Crystal, Space group, System, Method, Remark, Result
4H-SiC, P63mc, "Hg on Si's site, 4H polytype, charge +1, spin 3/2, on the hexagonal site of Si, about C3v symmetry, nucleus: Hg with 4 C at 2.18 to 2.19 Å, part of the defect, 2.18 Å from the atom with the most spin", PBEsol on HSE06 geometries, -, net unpaired spin inside the atomic Voronoi polyhedron 0.285 electrons
amorphous In-Zn oxide (In:Zn = 1:1), -, "In atom (bonded to 5 O; 3.54 Å from the defect) at interstitial H (charge -1; as H on metal; nearest metals In at 1.9 Å, Zn at 2.0 Å, In at 2.2 Å, In at 3.0 Å and In at 3.4 Å)", r²SCAN, "such values missed their lab check, which had only other elements; a learned potential made the glass; usually not the lowest form at this charge; includes a lasting rearrangement of the glass", ¹¹⁵In C_Q -302 MHz; η (EFG) 0.52
hexagonal CW, "P-6m2, no. 187", Bi substitutional on W, optB86b-vdW on r2SCAN geometries, not checked against measurements, "defect formation energy of dissolved Bi, chemical potentials fixed by bulk Bi and bulk W 8.20 eV"
fluorinated α-Al2O3(0001) with 15.3×10¹⁴ F/cm², -, "ligand transfer F* + SiFCl3 → Cl* + SiF2Cl2, which hands Cl to a top Al atom (originally bonded to 3 O and 3 F), 1.37 nm² cell", RPBE//r2SCAN+rVV10, not checked against measurements, "binding energy of the reactant on the surface before reaction (negative if bound) 0.18 eV; energy change of reaction at infinite separation of reactants and products, using the lowest-energy form of the surface found 0.83 eV"